formula  space group  system  method  remark  result
CuZn3MnZr  R3m, rhombohedral  -  PBEsol+DMFT  -  maximum long-time d-shell magnetic moment in the paramagnetic phase 2.530 μB; maximum short-time (τ = 0) d-shell moment 2.989 μB
RhPO5  C2/c, monoclinic  -  PBEsol+DMFT  -  maximum long-time d-shell magnetic moment in the paramagnetic phase 0.427 μB; maximum short-time (τ = 0) d-shell moment 1.493 μB
Fe3Ge  Pm-3n, cubic  -  PBEsol+DMFT  -  maximum long-time d-shell magnetic moment in the paramagnetic phase 1.698 μB; maximum short-time (τ = 0) d-shell moment 2.304 μB
CuCr3TiTe8  R3m, rhombohedral  -  PBEsol+DMFT  -  maximum long-time d-shell magnetic moment in the paramagnetic phase 3.320 μB; maximum short-time (τ = 0) d-shell moment 3.544 μB
MoMnCo2  P4/mmm  Zn substituting for Mn, 1 in 8  PBEsol+DMFT  -  maximum long-time d-shell magnetic moment in the paramagnetic phase 0.915 μB; maximum short-time (τ = 0) d-shell moment 2.187 μB
MgZnRhO4  Imma  -  PBEsol+DMFT  -  maximum long-time d-shell magnetic moment in the paramagnetic phase 0.744 μB; maximum short-time (τ = 0) d-shell moment 1.390 μB
PdCaSeO6  P312, trigonal  -  PBEsol+DMFT  -  maximum long-time d-shell magnetic moment in the paramagnetic phase 0.044 μB; maximum short-time (τ = 0) d-shell moment 1.103 μB
Fe13Ge3  Pm-3m, cubic  Ir dopant on a Fe site (site 2 of 4), 1/26 substitution  PBEsol+DMFT  -  maximum long-time d-shell magnetic moment in the paramagnetic phase 2.388 μB; maximum short-time (τ = 0) d-shell moment 2.630 μB
MnSnSe4  C2/m  -  PBEsol+DMFT  -  maximum long-time d-shell magnetic moment in the paramagnetic phase 3.222 μB; maximum short-time (τ = 0) d-shell moment 3.446 μB
CrBa2O3F(100) slab  P4/nmm, tetragonal  film 9.8 angstroms in thickness  PBEsol+DMFT  -  maximum long-time d-shell magnetic moment in the paramagnetic phase 2.913 μB; maximum short-time (τ = 0) d-shell moment 3.044 μB
Co2MnGe  Fm-3m, cubic  -  PBEsol+DMFT  -  maximum long-time d-shell magnetic moment in the paramagnetic phase 3.405 μB; maximum short-time (τ = 0) d-shell moment 3.584 μB
Fe4ZrGe2  P42/mnm, tetragonal  -  PBEsol+DMFT  -  maximum long-time d-shell magnetic moment in the paramagnetic phase 0.749 μB; maximum short-time (τ = 0) d-shell moment 1.906 μB; ratio of the quasiparticle effective mass to the band mass 2.022
melanothallite (Cu2OCl2)  -  -  PBEsol+DMFT  -  maximum long-time d-shell magnetic moment in the paramagnetic phase 0.829 μB; maximum short-time (τ = 0) d-shell moment 0.922 μB
MnNa2GeO4  Pc, monoclinic  -  PBEsol+DMFT  -  maximum long-time d-shell magnetic moment in the paramagnetic phase 4.827 μB; maximum short-time (τ = 0) d-shell moment 4.845 μB
Mn2CaBaO5  P4/mmm, tetragonal  -  PBEsol+DMFT  not the ground state  maximum long-time d-shell magnetic moment in the paramagnetic phase 3.837 μB; maximum short-time (τ = 0) d-shell moment 3.931 μB
Cr3Si-type Mo3Si  -  -  PBEsol+DMFT  -  maximum long-time d-shell magnetic moment in the paramagnetic phase 0.000 μB; maximum short-time (τ = 0) d-shell moment 1.739 μB
MgRh2In  Fm-3m  Pt substituting for Rh, 1 in 16  PBEsol+DMFT  -  maximum long-time d-shell magnetic moment in the paramagnetic phase 0.064 μB; maximum short-time (τ = 0) d-shell moment 1.086 μB
Fe7B3  P63mc, hexagonal  C dopant on a B site, 1/12 substitution  PBEsol+DMFT  -  maximum long-time d-shell magnetic moment in the paramagnetic phase 0.894 μB; maximum short-time (τ = 0) d-shell moment 1.950 μB
SnTi3C  Pm-3m, cubic  -  PBEsol+DMFT  -  maximum long-time d-shell magnetic moment in the paramagnetic phase 0.252 μB; maximum short-time (τ = 0) d-shell moment 1.629 μB; ratio of the quasiparticle effective mass to the band mass 1.286
AlFe5  P4/mmm, tetragonal  Si dopant on an Al site, 1/4 substitution  PBEsol+DMFT  -  maximum long-time d-shell magnetic moment in the paramagnetic phase 1.980 μB; maximum short-time (τ = 0) d-shell moment 2.424 μB
Fe2CoGa  P4/mmm  -  PBEsol+DMFT  -  maximum long-time d-shell magnetic moment in the paramagnetic phase 1.839 μB; maximum short-time (τ = 0) d-shell moment 2.340 μB
FeCo2(101) slab  I4/mcm, tetragonal  film 5.1 angstroms in thickness  PBEsol+DMFT  -  maximum long-time d-shell magnetic moment in the paramagnetic phase 2.665 μB; maximum short-time (τ = 0) d-shell moment 2.841 μB
CrPdO4(110) slab  I41md, tetragonal  film 4.5 angstroms in thickness  PBEsol+DMFT  -  maximum long-time d-shell magnetic moment in the paramagnetic phase 0.049 μB; maximum short-time (τ = 0) d-shell moment 1.683 μB
CrTl2NaCl6(10-10) slab  P-3m1, trigonal  film 11.9 angstroms in thickness  PBEsol+DMFT  -  maximum long-time d-shell magnetic moment in the paramagnetic phase 3.053 μB; maximum short-time (τ = 0) d-shell moment 3.211 μB
Ru6Ti5As  -  thin film exposing the (001) face, approximately 13 Å thick, indexed in the ordered unit cell, with V on the outermost Ti sites  PBEsol+DMFT  -  maximum long-time d-shell magnetic moment in the paramagnetic phase 0.914 μB; maximum short-time (τ = 0) d-shell moment 2.099 μB; ratio of the quasiparticle effective mass to the band mass 1.550
AuFe4Ti  F-43m, cubic  Sc dopant on a Ti site, 1/4 substitution  PBEsol+DMFT  -  maximum long-time d-shell magnetic moment in the paramagnetic phase 1.619 μB; maximum short-time (τ = 0) d-shell moment 2.287 μB
ZnMn4N3  P63/mmc, hexagonal  O dopant on a N site (site 1 of 2), doped with 5.56% oxygen  PBEsol+DMFT  -  maximum long-time d-shell magnetic moment in the paramagnetic phase 4.261 μB; maximum short-time (τ = 0) d-shell moment 4.359 μB
gamma2-Al8Mn5  -  Na dopant on a Mn site (next to 3 Al and 9 Mn), 1/10 substitution  PBEsol+DMFT  -  maximum long-time d-shell magnetic moment in the paramagnetic phase 2.825 μB; maximum short-time (τ = 0) d-shell moment 3.142 μB
TiAl3-type Pt3V  -  -  PBEsol+DMFT  -  maximum long-time d-shell magnetic moment in the paramagnetic phase 0.647 μB; maximum short-time (τ = 0) d-shell moment 1.969 μB
Heusler GaCo2V  -  Al dopant on a Co site, 1/16 substitution  PBEsol+DMFT  -  maximum long-time d-shell magnetic moment in the paramagnetic phase 0.648 μB; maximum short-time (τ = 0) d-shell moment 1.843 μB
AlCo2Ge  Fm-3m, cubic  neutral Al on the Ge site, simulation box of 32 atoms  PBEsol+DMFT  -  maximum long-time d-shell magnetic moment in the paramagnetic phase 0.324 μB; maximum short-time (τ = 0) d-shell moment 1.344 μB
Pt3VLa2Si4  P-4m2, tetragonal  neutral Pt self-interstitial, simulation box of 30 atoms  PBEsol+DMFT  -  maximum long-time d-shell magnetic moment in the paramagnetic phase 1.665 μB; maximum short-time (τ = 0) d-shell moment 2.448 μB